Calculated properties

thermal ALD of TiSi2 on Si/Ti-terminated C54-TiSi2(131) (axes a < b < c) from TiCl4, then Si2H6, doses: 10 Pa for 2 s then 100 Pa for 10 s, with 5 s purges | a mean-field microkinetic model on RPBE//rev-vdW-DF2 (worse than guessing on published processes) (remark: this model missed its lab check; some by-products' volatility is assumed; saturation is unsure, as dense layers rebuild the surface; no growth of TiSi2; that may be false, as this functional puts deposition too far uphill; the amount may depend on the film's assumed reach) | net number of Si atoms deposited per unit area per cycle at 400 °C: -0.028 atoms/nm² | net number of Ti atoms deposited per unit area per cycle at 400 °C: -0.014 atoms/nm²